Simulation summary

compound & symmetry & system & method & remark & result \\
\hline
bare ZrN(100) & - & ordered monolayer of the phosphonic acid C18H39O3P (R-PO(OH)2 → RPO3H* + ½ H2, R = octadecyl), 4.77 molecules per nm², 1 per cell & r2SCAN+rVV10 on rev-vdW-DF2 geometries & not checked against measurements & per-molecule reaction energy ΔE$_{r}$ (from the uncoated surface and gaseous reactant, ΔE$_{r}$ < 0 favorable) -5.57 eV; substrate workfunction (WF) before SAM deposition 2.29 eV \\
zinc-blende SiGe & - & Zn$_\text{Si}$ defect, an ordered alloy, net spin 1 μB at charge -1 and 0 μB at charge -2 & HISS & such values missed their lab check & classical (Franck-Condon) emission energy for radiative electron capture at charge -1 0.62 eV; vertical photoionisation energy for hole release from charge state -1 0.73 eV \\
HCOO adsorbed on N(CH$_{3}$)$_{2}$-precovered Mo(321) with 3.6 N(CH$_{3}$)$_{2}$ per nm² & - & 1.11 nm² cell & rev-vdW-DF2 & - & net Bader charge of the adsorbate -1.33 e; adsorbate-induced work function change 0.04 eV; highest-frequency harmonic mode of the adsorbate 2989 1/cm \\
β-Ga2O3 & C2/m & vanadium (V, which isn't a vacancy) on Ga's site, on the Ga site with 6 O neighbours at a mean 2.00 Å, net spin 0 μB at charge +2 and 1 μB at charge +1, in a metastable form at charge +2 & HISS & such values missed their lab check & full width at half maximum of the emission band at 0 K for electron capture at charge +2 0.58 eV \\